{"formula": "Si(100)-(2×1) passivated with one Cl per dimer atom (two per dimer)", "case": "etch step (*Si)2(*SiCl)Si• + IF5(g) → (*Si)2(*SiCl)SiF + IF4(g) (the dangling bond taking F from IF5), 1.18 nm^2 surface supercell", "xc": "rev-vdW-DF2//r2SCAN+rVV10", "remark": "r2SCAN+rVV10 missed its lab check on barriers; its electronic state is in doubt; semilocal DFT tends to lower or remove radicals' barriers", "reverse activation barrier relative to the adsorbed products [eV]": 1.89, "effective barrier including desorption, defined as the largest rise from any state to a later state [eV]": 0.32}